Q: What does one-shot HSE06 on r2SCAN+rVV10 orbitals and geometries give for a free-standing (011) film of 8 cation layers cut from antipolar orthorhombic (Pbca) ZrO2 (indexed on a 10.1 × 5.3 × 5.1 Å cell, with 6 H2O taken up on each face per 74 Å² cell) (remark: not checked against measurements; some molecules are loosely bound and turn easily; sensitive to the arrangement of H; the k-mesh can miss a band edge)?
A: The electron affinity (from the bulk band edge, mean of both faces) is 1.45 eV.

Q: What does HSE06 on r2SCAN+rVV10 geometries give for a T-phase (P42/nmc) Hf0.5Zr0.5O2 (001) film with 8 layers of metal ions and vacuum on both sides (indexed on a 3.6 × 3.6 × 5.2 Å cell, Hf and Zr in alternate planes, with 2 × (O replaced by 2 F) on each face per 26 Å² cell) (remark: not checked against measurements; it may have no barrier to the lower form; only metastable; the k-mesh can miss a band edge)?
A: The electron affinity (from the bulk band edge, face with the higher vacuum level) is 3.65 eV and the electron affinity (from the bulk band edge, face with the lower vacuum level) is 3.61 eV.

Q: What does one-shot HSE06 on r2SCAN+rVV10 orbitals and geometries give for a T-phase (P42/nmc) HfO2 (001) film with 4 layers of metal ions and vacuum on both sides (indexed on a 3.6 × 3.6 × 5.2 Å cell, in-plane lattice relaxed, with areas as cut, bare) (remark: not checked against measurements; the film left that phase as it relaxed, and what it became depends on the search; the k-mesh can miss a band edge)?
A: The electron affinity (mean of both faces) is 2.82 eV.